Calculated properties

Sr3Ca4Zn (P4/mmm) by PET-MAD-S 1.6 (machine-learned potential) -> arithmetic mean of the Voigt and Reuss shear moduli 10.79 GPa, modulus of elasticity (Hill average) 26.33 GPa, elastic modulus C11 35.38 GPa, elastic modulus C12 -1.25 GPa, elastic modulus C13 11.09 GPa, elastic modulus C33 29.39 GPa
Ag2In4BiSbTe4 (#21) by r2SCAN -> arithmetic mean of the Voigt and Reuss shear moduli 15.44 GPa, modulus of elasticity (Hill average) 41.09 GPa, energy of mixing ΔE_mix (reference states: AgIn2SbTe2 and AgIn2BiTe2, both in space group I-4m2) 0.852 meV/atom, ν_H 0.331, longitudinal wave speed c_L in a polycrystal 3.197 km/s, aggregate shear-wave velocity V_S 1.606 km/s
2H-BaNiO3 (P63/mmc) by HSE06 -> arithmetic mean of the Voigt and Reuss shear moduli 24.67 GPa, modulus of elasticity (Hill average) 68.20 GPa, elastic modulus C11 167.0 GPa, elastic modulus C12 64.46 GPa, elastic modulus C13 33.09 GPa, elastic modulus C33 286.2 GPa
CsTlO2 (#166) by PBEsol -> arithmetic mean of the Voigt and Reuss shear moduli 25.94 GPa, modulus of elasticity (Hill average) 70.13 GPa, elastic modulus C11 120.8 GPa, elastic modulus C12 79.29 GPa, elastic modulus C13 44.21 GPa
CaAuMg2Ga (#42) by PET-MAD-S 1.6 (machine-learned potential) -> arithmetic mean of the Voigt and Reuss shear moduli 19.62 GPa, modulus of elasticity (Hill average) 52.71 GPa, ν_H 0.343, longitudinal wave speed c_L in a polycrystal 3.964 km/s, aggregate shear-wave velocity V_S 1.937 km/s, θ_D from the mean sound velocity 229.2 K
CuNi2GeO6 (#146) by PET-OMat-S (machine-learned potential) -> arithmetic mean of the Voigt and Reuss shear moduli 76.89 GPa, modulus of elasticity (Hill average) 200.8 GPa, elastic modulus C11 292.8 GPa, elastic modulus C12 128.9 GPa, elastic modulus C13 114.8 GPa, elastic modulus C33 253.1 GPa
BaCaZn (#129) by PET-OMAD-S (machine-learned potential) -> arithmetic mean of the Voigt and Reuss shear moduli 12.19 GPa, modulus of elasticity (Hill average) 29.91 GPa, elastic modulus C11 38.74 GPa, elastic modulus C12 8.39 GPa, elastic modulus C13 11.51 GPa, elastic modulus C33 25.83 GPa
Ba2SrNb2O8 (#166) by SevenNet-l3i5+D3(BJ) (machine-learned potential) -> arithmetic mean of the Voigt and Reuss shear moduli 14.16 GPa, modulus of elasticity (Hill average) 39.89 GPa, elastic modulus C11 92.81 GPa, elastic modulus C12 40.60 GPa, elastic modulus C13 65.33 GPa, elastic modulus C33 188.5 GPa
SnHgS2 (#164) by rev-vdW-DF2 -> arithmetic mean of the Voigt and Reuss shear moduli 13.90 GPa, modulus of elasticity (Hill average) 35.16 GPa, elastic modulus C11 77.33 GPa, elastic modulus C12 22.34 GPa, elastic modulus C13 8.92 GPa, elastic modulus C33 25.79 GPa
NiPtO3 (#148) by SevenNet-l3i5 (machine-learned potential) (remark: not the ground state) -> arithmetic mean of the Voigt and Reuss shear moduli 54.86 GPa, modulus of elasticity (Hill average) 147.3 GPa, elastic modulus C11 263.8 GPa, elastic modulus C12 132.8 GPa, elastic modulus C13 112.8 GPa, elastic modulus C33 187.7 GPa
Ca2HFCl2 (P-4m2) by SevenNet-0+D3(BJ) (machine-learned potential) -> arithmetic mean of the Voigt and Reuss shear moduli 28.99 GPa, modulus of elasticity (Hill average) 74.51 GPa, elastic modulus C11 93.70 GPa, elastic modulus C12 33.97 GPa, elastic modulus C13 46.32 GPa, elastic modulus C33 79.54 GPa
V4MoIr5 (P4/mmm) by PET-MAD-S 1.6 (machine-learned potential) -> arithmetic mean of the Voigt and Reuss shear moduli 116.9 GPa, modulus of elasticity (Hill average) 304.2 GPa, elastic modulus C11 441.9 GPa, elastic modulus C12 153.2 GPa, elastic modulus C13 172.9 GPa, elastic modulus C33 405.1 GPa
Hf2TiSi2 (P4/mbm) by PET-OMat-S (machine-learned potential) -> arithmetic mean of the Voigt and Reuss shear moduli 87.87 GPa, modulus of elasticity (Hill average) 219.8 GPa, elastic modulus C11 258.0 GPa, elastic modulus C12 76.98 GPa, elastic modulus C13 112.7 GPa, elastic modulus C33 204.0 GPa
ScZr3In3 (#176) by PBEsol -> arithmetic mean of the Voigt and Reuss shear moduli 31.14 GPa, modulus of elasticity (Hill average) 83.62 GPa, elastic modulus C11 132.4 GPa, elastic modulus C12 61.94 GPa, elastic modulus C13 65.89 GPa, elastic modulus C33 147.0 GPa
HfZr3S6Se2 (Cm) by rVV10 -> arithmetic mean of the Voigt and Reuss shear moduli 23.80 GPa, modulus of elasticity (Hill average) 58.99 GPa, ν_H 0.239
Ti4CuNi7Al4 (#215) by EAM (force field) -> arithmetic mean of the Voigt and Reuss shear moduli 21.16 GPa, modulus of elasticity (Hill average) 59.42 GPa, maximum zone-centre phonon frequency ω_max of the modelled cell 312.0 cm^-1, energy of mixing ΔE_mix (reference states: TiCu2Al and TiNi2Al, both in space group Fm-3m) 0.070 meV/atom, ν_H 0.404
NiAgCu5 (#107) by EAM (force field) -> arithmetic mean of the Voigt and Reuss shear moduli 34.20 GPa, modulus of elasticity (Hill average) 93.37 GPa, elastic modulus C11 161.0 GPa, elastic modulus C12 62.66 GPa, elastic modulus C13 111.1 GPa, elastic modulus C33 175.0 GPa
CsRb4F5 (#12) by PBEsol -> arithmetic mean of the Voigt and Reuss shear moduli 13.51 GPa, modulus of elasticity (Hill average) 34.88 GPa, ν_H 0.291, longitudinal wave speed c_L in a polycrystal 3.333 km/s, aggregate shear-wave velocity V_S 1.809 km/s
CaMnFeSi2 (#119) by HSEsol (remark: doubtful) -> arithmetic mean of the Voigt and Reuss shear moduli 50.81 GPa, modulus of elasticity (Hill average) 125.0 GPa, elastic modulus C11 138.6 GPa, elastic modulus C12 37.49 GPa, elastic modulus C13 45.64 GPa, elastic modulus C33 165.7 GPa
Pt2CuZn (#166) by MACE-MPA-0 (machine-learned potential) -> arithmetic mean of the Voigt and Reuss shear moduli 58.07 GPa, modulus of elasticity (Hill average) 157.4 GPa, elastic modulus C11 266.6 GPa, elastic modulus C12 127.4 GPa, elastic modulus C13 140.1 GPa, elastic modulus C33 290.1 GPa
RuIr3Si2 (#26) by PET-MAD-S 1.6 (machine-learned potential) -> arithmetic mean of the Voigt and Reuss shear moduli 101.2 GPa, modulus of elasticity (Hill average) 267.9 GPa, ν_H 0.324
ScTiCo4Ga6 (Amm2) by PBEsol -> arithmetic mean of the Voigt and Reuss shear moduli 41.19 GPa, modulus of elasticity (Hill average) 112.2 GPa, maximum zone-centre phonon frequency ω_max of the modelled cell 334.3 cm^-1, energy of mixing ΔE_mix (reference states: ScCo2Ga3 and TiCo2Ga3, both in space group Cmcm) 10.04 meV/atom, ν_H 0.362, longitudinal wave speed c_L in a polycrystal 5.069 km/s
MgHg2STe2 (P1) by PBEsol -> arithmetic mean of the Voigt and Reuss shear moduli 13.58 GPa, modulus of elasticity (Hill average) 36.92 GPa, ν_H 0.360, longitudinal wave speed c_L in a polycrystal 3.097 km/s, aggregate shear-wave velocity V_S 1.450 km/s, θ_D from the mean sound velocity 155.5 K
MnAl5 (#189) by PBEsol -> arithmetic mean of the Voigt and Reuss shear moduli 63.01 GPa, modulus of elasticity (Hill average) 161.0 GPa, elastic modulus C11 206.5 GPa, elastic modulus C12 102.0 GPa, elastic modulus C13 60.31 GPa, elastic modulus C33 226.2 GPa